Simulation summary

cobalt(II) hexafluoroantimonate (CoSb2F12) [P-1, No. 2]
functional: r2SCAN+U+rVV10
elastic constant (C11): 47.9 GPa
elastic constant (C12): 16.1 GPa
elastic constant (C13): 14.9 GPa
elastic constant (C22): 70.9 GPa
elastic constant (C23): 20.7 GPa
elastic constant (C33): 43.8 GPa

Co3(AsO4)2 [P21/c]
functional: r2SCAN+U
nearest neighbours (As–O): 1.68 Å
nearest neighbours (Co–O): 1.95 Å

Th2Re2Si2C [C2/m, No. 12]
functional: DFT (r2SCAN)
elastic constant (C44): 70.4 GPa
elastic constant (C55): 76.2 GPa
elastic constant (C66): 105 GPa
elastic constant (C15): -32.0 GPa
elastic constant (C25): -14.1 GPa
elastic constant (C35): 28.3 GPa

Cu2MnTi3S8 [R-3m, No. 166]
functional: DFT (r2SCAN)
magnetic moment: 0.35 μB/atom

Ba2AgGa [P21/m, No. 11]
functional: DFT (r2SCAN)
field gradient Vzz (Ag): -17.5 ×10²¹ V/m²
field gradient's asymmetry (Ag): 0.20
field gradient Vzz (Ga): 3.20 ×10²¹ V/m²
field gradient's asymmetry (Ga): 0.24
quadrupole coupling size (Ga): 13.2 MHz
highest NQR line (Ga): 6.69 MHz

TlBaClF4 [C2/m, No. 12]
functional: DFT (r2SCAN)
electron density of states mass: 1.0 m_e
effective density of conduction states at 300 K: 2.6e+19 per cm³
distance to the next conduction band: 0.65 eV
hole mass: 33 m_e
hole density of states mass: 16 m_e
effective density of valence states at 300 K: 1.7e+21 per cm³

Ti4PN3 [P63/mmc, No. 194]
functional: DFT (r2SCAN)
bulk modulus: 247 GPa

V6Mo5Cr [Cmmm, No. 65]
functional: DFT (r2SCAN)
nearest neighbours (V–Cr): 2.62 Å
nearest neighbours (V–Mo): 2.62 Å